Calculations on CsNiHfF7 (Cmcm, #63) with r²SCAN yield a magnetic moment of 0.2 Bohr magnetons per atom.
Calculations on Hf2MoMnAl2 (Amm2, #38) (ε_biax = +2% in the (010) plane) with PBE yield a magnetic moment of 0.2 Bohr magnetons per atom.
Calculations on iron monoaluminide (Pm-3m, #221) ((001) in-plane biaxial strain of +2.4%, no out-of-plane cell relaxation) with PBE yield a magnetic moment of 0.4 Bohr magnetons per atom.
Calculations on lead iron tantalate (Pmm2, #25) (ε_biax = -1% in the (010) plane) with PBEsol (remark: not the ground state) yield a magnetic moment of 0.4 Bohr magnetons per atom.
Calculations on BaMnSb2 (I4/mmm) (+3% biaxial strain in the (001) plane, other dimensions held) with PBEsol yield a magnetic moment of 0.0 Bohr magnetons per atom.
Calculations on SrCaCo2O5 (Pmmm) with PBE yield a magnetic moment of 0.6 Bohr magnetons per atom.
With PBE, we obtain for Heusler Co2MnGa (Fm-3m) (-0.75% uniaxial strain along [110]) a magnetic moment of 1.0 Bohr magnetons per atom. In experiments on unstrained Co2MnGa (cubic Heusler, Fm-3m), the saturation moment per atom is 1 μB.
With SCAN, we obtain for Co5Pd (R32, #155) (uniaxial strain ∥ [1-100]: -1%) a magnetic moment of 1.6 Bohr magnetons per atom.
Calculations on Pt3Fe (Pm-3m, #221) (at the lattice parameters of Ni3Fe) with r²SCAN yield a magnetic moment of 1.0 Bohr magnetons per atom. Measurements on unstrained Pt3Fe (disordered fcc, Fm-3m) find a saturation moment per atom of 1 μB (disordered by cold working, low temperature).
Calculations on gadolinium nitride (Fm-3m, #225) (ε_biax = -1.5% in the (001) plane) with PBE yield a magnetic moment of 3.5 Bohr magnetons per atom. As measured, unstrained GdN (Fm-3m) has a saturation moment per atom of 3.5 μB.
With PW91, we obtain for Ru2FeNi (C2/m, #12) (ε_biax = -2.4% in the (001) plane) a magnetic moment of 0.5 Bohr magnetons per atom.
With LDA, we obtain for FeCoPd (I4mm, #107) a magnetic moment of 1.6 Bohr magnetons per atom.
With WC, we obtain for Cu3Co (Fm-3m) (remark: not the ground state) a magnetic moment of 0.4 Bohr magnetons per atom.
Calculations on Bi2FeAlO6 (P4/mmm, #123) (at p = 6 GPa) with r²SCAN yield a magnetic moment of 0.2 Bohr magnetons per atom.
With PBEsol, we obtain for Ta2VO6 (P42/mnm, #136) ((001)-layered antiferromagnetic order) a magnetic moment of 0.0 Bohr magnetons per atom.
With LDA, we obtain for WVSe2Te2 (P3m1, #156) (at the lattice parameters of WMoSe2Te2) a magnetic moment of 0.1 Bohr magnetons per atom.
Calculations on Na2Ni3SbO8 (R-3m, #166) with PBEsol yield a magnetic moment of 0.2 Bohr magnetons per atom.
Calculations on K2NiF4-type La2CoO4 with PBE yield a magnetic moment of 0.2 Bohr magnetons per atom.
Calculations on MnSnN2 (P3m1, #156) (ε_biax = +0.75% in the (0001) plane) with rev-vdW-DF2 yield a magnetic moment of 0.6 Bohr magnetons per atom.
Calculations on a two-dimensional (2D) nanosheet of VSSe (at the lattice parameters of MoSSe) with revPBE yield a magnetic moment of 0.3 Bohr magnetons per atom.
With PBE+U, we obtain for Eu2Mn12P7 (P-6, #174) a magnetic moment of 0.2 Bohr magnetons per atom.
With r²SCAN, we obtain for fcc cobalt a magnetic moment of 1.8 Bohr magnetons per atom. Experimentally, it has a saturation moment per atom of 1.7 μB (fcc, approximate value).
With PBEsol, we obtain for Ba2SrIrO6 (Fm-3m, #225) (uniaxial strain ∥ [001]: -2%) (remark: not the ground state; doubtful) a magnetic moment of 0.0 Bohr magnetons per atom.
With LAK, we obtain for WMnB8 (P2/m, #10) a magnetic moment of 0.1 Bohr magnetons per atom.